DFT results

1. SiH2OCH(CH2N(CH3)2)(CH3) adsorbate on the Cu(111) slab: rev-vdW-DF2 closest Si(ads)–Cu(surf) contact 2.30 Å, closest H(ads)–Cu(surf) contact 1.85 Å, intra-adsorbate C–C bond length 1.52 Å, carbon–nitrogen bond length in the adsorbate 1.48 Å, carbon–oxygen bond length in the adsorbate 1.42 Å, oxygen–silicon bond length in the adsorbate 1.69 Å
2. β-trisilicon tetranitride, zirconium on the silicon site (ZrSi), charge -1, spin 1/2, about Cs symmetry, nucleus: Si with 4 N at 1.67 to 1.76 Å, 2.93 Å from the atom with the most spin, mean of 2 alike: HSE06 hybrid DFT (remark: the isotropic part lacks core polarization) ²⁹Si a_iso -1.40 MHz, anisotropic HF interaction constant b for ²⁹Si (defined by A∥ = a + 2b) -3.99 MHz
3. gaseous Zn(OiPr), name: isopropoxozinc: CCSD(T)//ωB97X-D3(BJ) (remark: not checked against measurements; the ion is at best metastable) IP_ad 8.01 eV
4. (2×1)-reconstructed Si(100) surface with each dimer capped by one NH2 and one H and all NH2 on the same side of the row, band of the antisymmetric N-H stretch of NH2 bonded to Hf and Si (one mode per cell) at the reacting site after the step N-H* + HfCl4 → N-HfCl3* + HCl, 1.2 nm² surface cell: GGA-PBEsol (remark: the product may have lower forms) average bond length for the stretching mode 1.030 Å
5. Al–Br bond cleavage in Al(CH3CH(CH2)CH3)Br* to give Al(CH3CH(CH2)CH3)* + Br* on Al-terminated γ-TiAl(110): rev-vdW-DF2 Al-Br bond length in the transition state (breaking bond) 3.45 Å, absolute value of the transition-state imaginary frequency, frozen slab 17 cm^-1, net atomic Bader charges summed over the adsorbate in the transition state -0.82 e, ZPE correction to the forward barrier 0.00 eV
6. monoclinic hafnium(IV) oxide, chromium on the hafnium site (CrHf), charge +1, spin 1/2, about C1 symmetry, nucleus: Cr with 6 O at 1.64 to 2.22 Å, part of the defect and with the most spin: DD-PBE0 on HSE06 geometries spin density integrated over the atom's Voronoi cell 1.185 electrons
7. amorphous In-Ga-Zn oxide (In:Ga:Zn = 4:2:3), O atom (bonded to 2 In and 2 Zn; 3.76 Å from the defect) at an O vacancy holding two H (charge +2; as one H on metal and a hydroxyl; the missing O was bonded to 3 In and 1 Zn; nearest metals In at 2.0 Å, Zn at 2.1 Å, In at 2.3 Å, In at 2.7 Å and Ga at 3.1 Å): r2SCAN meta-GGA (remark: not checked against measurements; a learned potential made the glass; without the cell's charged background, about 0.2 eV higher per unit of positive charge; with the core hole its sign may differ) initial-state O 1s core-level shift (CLS) from the mean O binding energy in the defect-free film 0.27 eV, initial-state oxygen 1s core-electron binding energy minus that of the same atom without the defect 0.16 eV
8. BCLuNi (space group P4/nmm), r2SCAN lattice parameters and atomic positions: r²SCAN + spin-orbit coupling + Boltzmann transport with a constant mean free path (remark: the same calculation in r2SCAN missed its lab check) apparent charge-carrier density from the modulus of the mean Hall constant at 295 K 1.63 ×10²² cm⁻³, Hall-effect mobility at 295 K per nm of carrier mean free path 1.62 cm²/Vs
9. α-cristobalite SiO2(101) surface with 4.9 single silanol groups per nm², band of the O-H stretch of OH bonded to Si (one mode per cell) at the reacting site after the step O-H* + SiH3(NiPr2) → O-SiH3* + HNiPr2, 1.6 nm² surface cell: r²SCAN+rVV10 (remark: such values missed their lab check in r2SCAN+rVV10; the product may have lower forms) harmonic vibrational frequency 3806 cm^-1, 0→1 transition wavenumber (Morse oscillator estimate) 3618 cm^-1, ν̃_harm with H replaced by ²H 2772 cm^-1
10. aqueous reaction Si(OSiH3)2(NH2)-OSiH3 + H3O⁺ (acid hydrolysis of the Si-O bond, silicon oxynitride cluster model), 3 added explicit waters, c(etchant) = 1 mol/L, along the associative path: ωB97M-V/SMD//B3LYP-D4 (remark: this method missed its lab check) overall free-energy barrier ΔG‡ (25 °C, largest climb from the reactants or any earlier minimum) 27.3 kJ/mol, base-10 logarithm of the per-bond Eyring rate in s⁻¹ at 25 °C and an etchant concentration of 1 mol L⁻¹ 8.0, log10 k_Eyring (second order, per bond, k in L mol⁻¹ s⁻¹, dilute limit, 25 °C) 8.0
11. gas-phase reaction SnMe3(tBu) → SnMe3 + tBu: CCSD(T)//PBE0-D3(BJ) BDE at 298 K 262.7 kJ/mol
12. free-standing (001) slab of antipolar orthorhombic (Pbca) Hf0.5Zr0.5O2 with 6 cation layers, cations ordered in alternating Hf and Zr planes, 2 H2O added to each face of the 53 Å² surface cell, Miller indices for a 10.0 × 5.2 × 5.1 Å cell: LDA on r²SCAN+rVV10 geometries (remark: the same calculation in r2SCAN+rVV10 missed its lab check) surface energy γ (mean of both faces, relative to the crystal and free H2O at 0 K) 0.48 J m⁻², average adsorption energy E_ads per H2O molecule, referenced to the clean slab (negative if favourable) -2.527 eV
13. the gas-phase dissociative ionization e⁻ + ZrF(NMe2)2 → Zr(NMe2)2⁺ + F + 2 e⁻: ωB97M-V//ωB97X-D3(BJ) (remark: not checked against measurements) reaction threshold energy from thermochemistry at 0 K 12.40 eV
14. 4H-carborundum, carbon–boron complex (C_i–B_Si), 4H polytype, charge +1, Cs symmetry, local vibrational mode: the highest of 5, shared by the defect's B and C: PBEsol at r²SCAN's lattice harmonic frequency 1354 cm^-1
15. SiCl3N(C(CH3)(NCH3))(CH3)* → Me-amd* + SiCl3* on Si-terminated IrSi(011) (b < a < c), Me-amd: N,N'-dimethylacetamidinate: optB88-vdW//rev-vdW-DF2 (remark: the same calculation in rev-vdW-DF2 missed its lab check; only an estimate, as no saddle converged) Ea,app (from the gas-phase reactant) -0.90 eV
16. thermal ALD of Mo on Mo(110) from MoCl5, then CH3OH, doses: 10 Pa for 2 s then 100 Pa for 10 s, with 5 s purges: a mean-field microkinetic model on RPBE//rev-vdW-DF2 (worse than guessing on published processes) (remark: this model missed its lab check; etching; that may be false, as this functional puts deposition too far uphill; etching may be this functional's error) net growth per cycle of molybdenum at a deposition temperature of 400 °C -0.32 atoms/nm²
17. low-density a-InGaZnO4 model with ρ = 5.53 g·cm⁻³, O atom (bonded to 1 In, 1 Ga and 2 Zn; 3.74 Å from the defect) at interstitial H (charge -1; as H on metal; nearest metals Zn at 1.7 Å, Ga at 1.8 Å, Zn at 2.2 Å, Ga at 2.9 Å and Ga at 3.1 Å): HSE06 on r²SCAN geometries (remark: such values missed their lab check; a learned potential made the glass; usually not the lowest form at this charge) oxygen-17 quadrupolar coupling C_Q 2.42 MHz
18. amorphous 3:2:1 indium-gallium-zinc oxide, O atom (bonded to 2 In, 1 Ga and 1 Zn; 3.76 Å from the defect) at an O vacancy holding one H (charge +1; as H on metal; the missing O was bonded to 3 In and 1 Ga; nearest metals In at 1.9 Å, In at 2.2 Å, In at 2.6 Å, Ga at 2.7 Å and In at 3.8 Å): LAK on r²SCAN geometries (remark: such values missed their lab check; a learned potential made the glass) oxygen-17 quadrupolar coupling C_Q -2.48 MHz
19. otherwise bare GaN(10-10), reaction H* + H* → H2(g) (recombinative desorption) at two bonded surface atoms (Al-H and N-H), 1.32 nm² supercell: ωB97M-V//r²SCAN+rVV10 (remark: not checked against measurements) ΔE to the non-interacting products (reaction energy) 1.79 eV, pre-desorption reaction energy (to adsorbed products) 1.53 eV, desorption energy E_des (gaseous product) 0.26 eV
20. gas-phase reaction SbMe2(OEt) → SbMe2 + OEt: a collision-limit estimate on ωB97M(2)//PBE0-D3(BJ) (remark: not checked against measurements) maximum possible log10 k∞ at 200 °C, k∞ in s⁻¹ -13.4, maximum possible log10 k∞ at 300 °C, k∞ in s⁻¹ -7.7, maximum possible log10 k∞ at 400 °C, k∞ in s⁻¹ -3.7
21. bare (110) face of NiAl, O atom (bonded to H and C, and to Al of the surface) of intact adsorbed iPrOH, adsorbed at a surface density of 1.08 × 10¹⁴ per cm²: r²SCAN ΔSCF on r²SCAN+rVV10 geometries (remark: its lab check passed, but had no case like this) O 1s binding energy (referenced to the Fermi level, calibrated to one measured line) 533.63 eV
22. aqueous cleavage of the Si-O bond of Si(OH)-O at a corner of the cage Si4O6, whose other corners bear H (a cluster model of SiO2) by OH⁻, 3 added explicit waters, c(etchant) = 1 mol/L, along the associative path: PBE0-D3(BJ)/SMD//B3LYP-D4 (remark: this method missed its lab check) ΔGRC relative to isolated reactants (T = 25 °C) -34.9 kJ/mol, Gibbs free energy of the first transition state (Si-O bond formation and 2 H transfers) relative to the separated reactants at 25 °C 29.6 kJ/mol, Gibbs free energy of the intermediate (adduct) relative to the separated reactants at 25 °C -19.6 kJ/mol, relative free energy of TS2 at 25 °C (Si-O cleavage, separated reactants taken as zero) -12.2 kJ/mol, relative Gibbs energy of the post-reaction complex (25 °C, separated reactants as zero) -98.1 kJ/mol
23. gas-phase DEA reaction TeOF4 + e⁻ → TeOF3⁻ + F: CCSD(T)//ωB97X-D3(BJ) (remark: not checked against measurements) reaction threshold energy from thermochemistry at 0 K -1.29 eV
24. Sn on Ga's site with added H near the interface of amorphous Al2O3 on amorphous InGaZnO4, 2.5 Å into the amorphous InGaZnO4 from interface 1: HSE06 hybrid DFT (remark: one site in one model; shallow levels aren't counted; includes a wider rearrangement of the stack) q for E_VBM ≤ EF ≤ E_CBM in a-InGaZnO4 2 e